With MACE-MPA-0 (machine-learned potential), we obtain for B₄LuY₃ (space group Cm, No. 8) (+0.8% biaxial strain in the (001) plane) (remark: without LO-TO splitting) a highest Γ-point phonon frequency of 880 cm-1.
Calculations on BiRhSe (space group P2₁3, No. 198) with r2SCAN (remark: without LO-TO splitting) yield a highest Γ-point phonon frequency of 220 cm-1.
With PET-OMAD-S (machine-learned potential), we obtain for Cu₃IrMg₆Rh₂ (space group C2/m, No. 12) (at 3 GPa) (remark: without LO-TO splitting) a highest Γ-point phonon frequency of 356 cm-1.
Calculations on NbSSe₃W (space group P3m1, No. 156) with r2SCAN+D3(BJ) (remark: without LO-TO splitting) yield a highest Γ-point phonon frequency of 387 cm-1.
Calculations on AlInSbBi (space group Pmm2) (-2.4% biaxial strain in the (010) plane) with PBEsol (remark: without LO-TO splitting) yield a highest Γ-point phonon frequency of 301 cm-1.
With PET-OMat-S (machine-learned potential), we obtain for Sc₂S₃ (discandium trisulfide) (space group C2/m, No. 12) (remark: without LO-TO splitting) a highest Γ-point phonon frequency of 343 cm-1.
With r2SCAN, we obtain for Pt5Zn (space group Cmmm) (remark: without LO-TO splitting) a highest Γ-point phonon frequency of 191 cm-1.
With PBEsol, we obtain for CuRh₂V (space group Ama2, No. 40) (remark: without LO-TO splitting) a highest Γ-point phonon frequency of 281 cm-1.
With optB88-vdW, we obtain for BaSn₂Te₄Tl₂ (space group C2/m, No. 12) (remark: without LO-TO splitting) a highest Γ-point phonon frequency of 137 cm-1.
Calculations on GeLi₂S₂Se₂Sn (space group Fmm2, No. 42) with r2SCAN (remark: without LO-TO splitting) yield a highest Γ-point phonon frequency of 377 cm-1.
Calculations on HfNZr (space group P3m1, No. 156) with r2SCAN (remark: without LO-TO splitting) yield a highest Γ-point phonon frequency of 497 cm-1.
Calculations on Zn3SSe2 (space group Imm2) with r2SCAN (remark: without LO-TO splitting) yield a highest Γ-point phonon frequency of 306 cm-1.